Computed values

formula	symmetry	system	method	remark	result
Si-topped Ge(001)-2×1 surface, otherwise H-passivated	-	loss peak (mostly the Si-H stretch of SiH2 bonded to two Ge; the lower in wavenumber of 2 such) in the infrared difference spectrum (after less before, reacting groups only, field normal to the surface, 20 cm-1 line width) of the step Cl* + H* → HCl(g) (with both atoms from the first of two neighbouring top atoms that aren't dimerised (SiH-Cl and SiH-H); each site atom also has an outer H), in-plane cell area of 2.6 nm²	r2SCAN+rVV10	not checked against measurements; the product may have lower forms	integrated IR intensity of a single line as high as the loss peak, per cell 1.1 km/mol
a-In–Ga–Zn–O with cation ratio In:Ga:Zn = 3:2:1	-	O atom (bonded to 1 In and 2 Ga at 1.83 to 2.17 Å), quenched structure 8, no defects	r2SCAN with semicore states	such values missed their lab check; a learned potential made the glass	¹⁷O quadrupolar coupling constant C_Q 4.90 MHz
α-gallium(III) nitride	-	calcium substitutional on gallium next to an indium substitutional on gallium (CaGa–InGa), charge +1, spin 1, about Cs symmetry, nucleus: Ga with 4 N at 1.93 to 1.96 Å, 1.96 Å from the atom with the most spin, mean of 2 alike	r2SCAN on HSE06 geometries	-	⁶⁹Ga quadrupolar coupling constant C_Q 17.2 MHz; Voronoi atomic spin population ρ -0.007 electrons
NiSi2	Fm-3m	Co on Ni's site	r²SCAN	-	partial charge on cobalt from Bader analysis -1.01 e; atomic magnetic moment of cobalt 0 μ_B; nearest Co–Si separation 2.31 Å
Mg-Si co-doped wurtzite Al0.75Sc0.25N with 8.33% Mg and 8.33% Si on the cation sites	-	zero pressure, single Al28Sc12Si4Mg4N48 SQS realization, uniform (no nucleation or domain walls) switching through the layered hexagonal structure	GGA-PBEsol	the same calculation in r2SCAN+rVV10 missed its lab check; real films switch at far lower fields	forward-switching intrinsic E_c, from the steepest gradient of the energy–polarization path 13.2 MV/cm; intrinsic E_c from the steepest slope of the path (backward) 13.1 MV/cm
hydroxylated m-HfO2(-111) with 2.3 terminal and 2.3 bridging OH groups per nm²	-	band of the bend of OH bonded to Hf (one mode per cell) at the reacting site before the step O-H* + TiCl4 → O-TiCl3* + HCl, in-plane cell area of 1.3 nm²	r2SCAN+rVV10	such values missed their lab check in r2SCAN+rVV10	harmonic frequency 693 cm^-1
4H-SiC	P63mc	Sc on Si's site next to interstitial C, on the quasi-cubic site of Si, net spin 0 μB at charge -1 and 1 μB at charge -2	r²SCAN	this method missed its lab check	charge-state transition level (-1/-2) referenced to the VBM 2.32 eV; charge-state transition level (-1/-2) under the CBM 0.29 eV
RuCl4* on C2H5-precovered Ru(0001), 4.9 C2H5 nm⁻²	-	in-plane cell area 1.02 nm²	RPBE//rev-vdW-DF2	the same calculation in rev-vdW-DF2 missed its lab check on clean surfaces; the layer rearranges into a higher form than its reference, and a lower one may exist; the layer has a lower arrangement that the search missed; the search may have missed a lower arrangement of the layer	adsorption energy, with more negative values meaning stronger binding -1.24 eV
a Si dangling bond (backed by three C) near the interface of Al2O3 on 4H-SiC(0001)	-	0.8 Å into the 4H-SiC from interface 1, the Si face, (0001), of 4H-SiC against Al2O3, total charge 0, reaction: Si• + NH3 → Si-NH2 + H	RPBE	one path at one site in one model; an end point may not be fully relaxed; the climb out of an intermediate well exceeds this barrier; more than one step, with one saddle converged; not checked against measurements	energy of the transition state relative to the final state 0.97 eV
the reaction MoO2Cl2* → MoO2Cl* + Cl* on Mo(110) precovered with 14.3 Al per nm²	-	1.12 nm² cell	RPBE//rev-vdW-DF2	-	E_TS − E(gas-phase reactant) -1.71 eV; E_TS(covered) − E_TS(clean), both relative to the gas phase 0.69 eV
otherwise clean InAs(110)	-	reaction H* + H* → H2(g) (recombinative desorption) at two top atoms that face each other across a trough (In-H and As-H), 1.57 nm² cell	ωB97M-V//r2SCAN+rVV10	r2SCAN+rVV10 missed its lab check on barriers	activation energy E_a 0.99 eV; reverse barrier from the adsorbed products 1.43 eV
trigonal divanadium nitride	P-31m	vacancy-assisted cadmium migration, replacing vanadium, with a vanadium-site vacancy as its partner	RPBE on r2SCAN geometries	not checked against measurements	vacancy–solute binding energy, positive for attraction 0.59 eV